Calculated properties

gaseous Ir(HCOO)Cl2 was studied in PW6B95-D3(BJ)//ωB97X-D3(BJ) (remark: the singlet is spin-contaminated, so the true gap may be twice this; strong spin-orbit coupling is left out), where its singlet–triplet energy difference (singlet minus triplet) equals 26.4 kJ/mol.
gaseous Mo(CH3O)CpCl2 was studied in ωB97M-V//ωB97X-D3(BJ), where its singlet–triplet energy difference (singlet minus triplet) equals 17.6 kJ/mol.